Formula, Space group, Case, Theory, Specific surface energy [J/m^2]
monoclinic Ta₂MnSe₄(2 0 1̄) slab, "C2/m, No. 12", "top layer Se, then Se and Ta", r²SCAN, 0.28
monoclinic AuNaS₄O₁₄(1 0 1̄) slab, "P2₁/c, No. 14", "top layer half a layer of O, then O, S, 2 O, half a layer of O, S, half a layer of O, O, O, NaAu, O, S, O, O, 2 O, half a layer of O and S", r²SCAN, 0.16
monoclinic InNiBa(1 0 0) slab, "C2/m, No. 12", "top layer In, then Ba", r²SCAN, 0.45
orthorhombic SnNi₂P(1 0 0) slab, "Pnma, No. 62", "top layer Sn, then Ni", r²SCAN, 0.97